1. polar o-Hf$_{0.5}$Zr$_{0.5}$O$_2$ co-doped with cation-site Al (6.25%) and anion-site Cl (3.12%), stress-free, single Hf$_{15}$Zr$_{15}$Al$_2$O$_{62}$Cl$_2$ special quasirandom structure, collective polarization reversal through the Pbcm intermediate with oxygen crossing the cation planes: r²SCAN+rVV10 volume per cation site at the transition state 33.09 Å³, calculated band gap (at the transition state) 4.33 eV
2. Sc-doped Pbcn Hf$_{0.75}$Zr$_{0.25}$O$_2$ (6.25 cat.% Sc) with compensating O vacancies on 1.56% of O sites, stress-free, Hf$_{23}$Zr$_7$Sc$_2$O$_{63}$ SQS supercell, one configuration: r²SCAN+rVV10 crystal volume per cation-sublattice site 36.34 Å³
3. wz-ZnO with Zr and compensating vacancies on 4.17% and 4.17% of the cation lattice sites, respectively, zero stress, single Zn$_{44}$Zr$_2$O$_{48}$ SQS, homogeneous polarization switching via the nonpolar h-BN-like phase: r²SCAN+rVV10 volume per cation site at the transition state 22.68 Å³, transition-state c/a ratio 1.312, calculated band gap (at the transition state) 1.36 eV
4. polar orthorhombic (Pca21) Hf0.5Zr0.5O2 with La on 6.25% of the cation sites and Ta on 6.25% of the cation sites, (001) film at +2% biaxial strain, one quasi-random Hf14Zr14La2Ta2O64 cell, uniform polarization reversal with oxygen crossing the cation planes, through Pbcm: r²SCAN+rVV10 volume per cation site at the transition state 33.98 Å³, calculated band gap (at the transition state) 3.87 eV
5. non-polar orthorhombic (Pbcn) Hf0.5Zr0.5O2 with N on 3.12% of the anion sites and F on 3.12% of the anion sites, stress-free, one quasi-random Hf16Zr16O60N2F2 cell: r²SCAN+rVV10 crystal volume per cation-sublattice site 36.60 Å³
6. aluminum-doped HfO$_2$ in the polar Pca2_1 phase, Al on 12.5% of cation sites with compensating V_O on 3.12% of O sites, (001) thin film, -2% epitaxial strain, one Hf$_{28}$Al$_4$O$_{62}$ SQS supercell, lowest unconstrained path found for ferroelectric switching of 32 f.u.: r²SCAN+rVV10 (remark: a more distorted form of the stress-free polar phase is lower) volume per cation site at the transition state 31.93 Å³, calculated band gap (at the transition state) 4.46 eV
7. beryllium-doped ZrO$_2$ in the polar Pca2_1 phase, Be on 3.12% of cation sites with compensating V_O on 1.56% of O sites, (001) thin film, +2% epitaxial strain, one Zr$_{31}$BeO$_{63}$ SQS supercell, lowest unconstrained path found for ferroelectric switching of 32 f.u.: r²SCAN+rVV10 (remark: the saddle is unconfirmed) volume per cation site at the transition state 35.02 Å³, calculated band gap (at the transition state) 4.43 eV
8. Ga-substituted Pbca ZrO$_2$ (antipolar orthorhombic), Ga/(all cations) = 6.25%, compensating O vacancy site fraction = 1.56%, epitaxially strained to the (111) plane of the polar phase at -1% biaxial strain, in its own lowest-energy orientation, single Zr$_{30}$Ga$_2$O$_{63}$ SQS: r²SCAN+rVV10 crystal volume per cation-sublattice site 33.10 Å³, in-plane film stress, averaged over the two in-plane directions (tensile > 0) -3.3 GPa
9. polar orthorhombic (Pca21) ZrO2 with Al on 6.25% of the cation sites and compensating vacancies on 1.56% of the O sites, with the dopants filling adjacent cation planes in turn, normal to the polar phase's c axis, stress-free, Zr30Al2O63 cell: r²SCAN+rVV10 crystal volume per cation-sublattice site 33.66 Å³, mean displacement of the anions along the polar axis from the cubic fluorite positions 0.251 Å
10. wurtzite AlN co-doped with Zn (8.33% of cation sites) and Hf (8.33% of cation sites), ε = +3% (biaxial), (0001) film, Al$_{40}$Zn$_4$Hf$_4$N$_{48}$ SQS supercell, collective wurtzite-to-wurtzite inversion via the layered-hexagonal geometry: r²SCAN+rVV10 volume per cation site at the transition state 20.04 Å³, transition-state c/a ratio 1.340, calculated band gap (at the transition state) 2.62 eV
11. wz-ZnO with Al and compensating vacancies on 4.17% and 2.08% of the cation lattice sites, respectively, stress-free, Zn$_{45}$Al$_2$O$_{48}$ SQS supercell, one configuration: r²SCAN+rVV10 crystal volume per cation-sublattice site 23.22 Å³, c-to-a ratio 1.610, u$_{avg}$ (wurtzite internal parameter) 0.3803
12. cubic rocksalt (B1) GaN with calcium and tin substituting 16.7% and 16.7% of the cations, respectively, stress-free, Ga$_{32}$Ca$_8$Sn$_8$N$_{48}$ SQS supercell, one configuration: r²SCAN+rVV10 crystal volume per cation-sublattice site 22.81 Å³
13. thulium-doped ZrO$_2$ in the polar Pca2_1 phase, Tm on 6.25% of cation sites with compensating V_O on 1.56% of O sites, unstressed, one Zr$_{30}$Tm$_2$O$_{63}$ SQS, +P to −P along the lowest unconstrained path located, 32 f.u. switched: r²SCAN+rVV10 (remark: 4f levels left out) volume per cation site at the transition state 34.15 Å³, calculated band gap (at the transition state) 4.18 eV
14. polar orthorhombic (Pca21) HfO2 with La on 9.38% of the cation sites and V on 9.38% of the cation sites, stress-free, one quasi-random Hf26La3V3O64 cell, uniform polarization reversal with the polar and spacer layers swapping roles: r²SCAN+rVV10 (remark: the polar phase is strongly distorted) volume per cation site at the transition state 35.63 Å³, calculated band gap (at the transition state) 2.50 eV
15. antipolar orthorhombic (Pbca) HfO2 with Al on 3.12% of the cation sites and V on 3.12% of the cation sites, stress-free, one quasi-random Hf30AlVO64 cell: r²SCAN+rVV10 crystal volume per cation-sublattice site 32.48 Å³
16. rock salt ZnO with Mn on 33.3% of the cation sites, stress-free, one quasi-random Zn32Mn16O48 cell: r²SCAN+rVV10 crystal volume per cation-sublattice site 20.05 Å³, total magnetic moment of the cell (spin only, ferromagnetic initialization) 80 μ_B
17. cubic rocksalt (B1) GaN with magnesium and germanium substituting 4.17% and 4.17% of the cations, respectively, stress-free, Ga$_{44}$Mg$_2$Ge$_2$N$_{48}$ SQS supercell, one configuration: r²SCAN+rVV10 crystal volume per cation-sublattice site 18.69 Å³
18. wurtzite AlN co-doped with Be (25% of cation sites) and Ge (25% of cation sites), unstressed, one Al$_{24}$Be$_{12}$Ge$_{12}$N$_{48}$ SQS, +P to −P along the lowest unconstrained path located, 48 f.u. switched: r²SCAN+rVV10 volume per cation site at the transition state 20.13 Å³, transition-state c/a ratio 1.635, calculated band gap (at the transition state) 2.69 eV
19. ZrO$_2$:(Ge,Sn) in the polar Pca2₁ phase, on 3.12% and 3.12% of cation sites respectively, unstressed, one Zr$_{30}$GeSnO$_{64}$ SQS, +P to −P along the lowest unconstrained path located, 32 f.u. switched: r²SCAN+rVV10 volume per cation site at the transition state 34.04 Å³, calculated band gap (at the transition state) 4.47 eV
20. wurtzite AlN with Mg on 6.25% of the cation sites and Mo on 2.08% of the cation sites, stress-free, one quasi-random Al44Mg3MoN48 cell, uniform polarization reversal through the layered hexagonal structure: r²SCAN+rVV10 volume per cation site at the transition state 19.96 Å³, transition-state c/a ratio 1.308, calculated band gap (at the transition state) 0.72 eV
21. co-substituted layered hexagonal Al$_{0.75}$Sc$_{0.25}$N (no buckling allowed) with Ca at a cation fraction of 4.17% and O at an anion fraction of 4.17%, stress-free, Al$_{34}$Sc$_{12}$Ca$_2$N$_{46}$O$_2$ SQS supercell, one configuration: r²SCAN+rVV10 crystal volume per cation-sublattice site 21.73 Å³, c-to-a ratio 1.266
22. calcium-doped Hf$_{0.5}$Zr$_{0.5}$O$_2$ in the polar Pca2_1 phase, Ca on 6.25% of cation sites with compensating V_O on 3.12% of O sites, (111) thin film, 0% epitaxial strain, one Hf$_{15}$Zr$_{15}$Ca$_2$O$_{62}$ SQS supercell, lowest unconstrained path found for ferroelectric switching of 32 f.u.: r²SCAN+rVV10 volume per cation site at the transition state 33.67 Å³, calculated band gap (at the transition state) 4.00 eV
23. tetragonal HfO$_2$ in P42/nmc with Mg at 3.12% of the cation sites, compensating O vacancies at 1.56% and non-compensating O vacancies at 3.12% of the O sites, stress-free, Hf$_{31}$MgO$_{61}$ SQS supercell, one configuration: r²SCAN+rVV10 (remark: the tetragonal cell is distorted, and is tetragonal only on average; the atoms moved further after the cell was relaxed, which leaves some stress) crystal volume per cation-sublattice site 32.78 Å³
24. zb-ZnO:Na,B with Na on 16.7% and B on 16.7% of cation sites, stress-free, Zn$_{32}$Na$_8$B$_8$O$_{48}$ SQS supercell, one configuration: r²SCAN+rVV10 crystal volume per cation-sublattice site 22.38 Å³